Calculated properties

rev-vdW-DF2 run on bilayer of H-WSTe (S-W-Te from the bottom) sliding from AbA BaB to AbA CbC stacking, stacking notation starts at the bottom, capitals mark anions (remark: not checked against measurements; rough, as the gap is nearly or fully closed; sensitive to the choice of valence shells) finished: interlayer binding energy (in AbA BaB stacking) = 24.24 meV/Å², sliding barrier (out of AbA BaB stacking) = 33.05 meV per unit cell, sliding barrier per area (out of AbA BaB stacking) = 3.408 meV/Å², sliding barrier (out of AbA CbC stacking) = 3.45 meV per unit cell, peak interlayer shear stress (out of AbA BaB stacking) = 677 MPa
RPBE//rev-vdW-DF2 run on formation of AlCl₂* and Cl* from AlCl₃* on the Al/Rh-terminated RhAl(110) slab with CH₂CHCH₂ preadsorbed at a surface density of 3.0 nm⁻², slab cell with a surface area of 1.01 nm² (remark: the clean surface's value is doubtful) finished: energy of the transition state less that on the clean surface, both relative to the gas = 0.97 eV
G0W0@ωB97X-D3(BJ)//ωB97X-D3(BJ) run on gaseous TaCl3(NMe2), name: trichloro(dimethylamido)tantalum (remark: not checked against measurements) finished: binding energy of occupied level 19 (counted from the highest, with levels of like energy grouped) = 23.8 eV, binding energy of occupied level 20 (counted from the highest, with levels of like energy grouped) = 24.4 eV, binding energy of occupied level 21 (counted from the highest, with levels of like energy grouped) = 28.2 eV
r2SCAN with a full core hole run on a-In–Ga–Zn–O with cation ratio In:Ga:Zn = 1:4:1, O atom (neighbours Ga at 1.86 Å (which has 4 O), Ga at 1.87 Å (4 O), In at 2.18 Å (5 O)), defect-free quenched configuration #3, spectral broadening 1 eV, measured ZnO peak used as the energy calibration standard (remark: such values missed their lab check; a learned potential made the glass) finished: onset of the O K-edge absorption (where the cross-section reaches 0.25 Mb) = 532.83 eV, centroid of the O K-edge absorption (over 528 to 548 eV) = 538.70 eV, peak energy of the O K-edge absorption (1st of 4 peaks) = 534.4 eV, peak energy of the O K-edge absorption (2nd of 4 peaks) = 536.3 eV, peak energy of the O K-edge absorption (3rd of 4 peaks) = 538.3 eV, peak energy of the O K-edge absorption (4th of 4 peaks) = 546.0 eV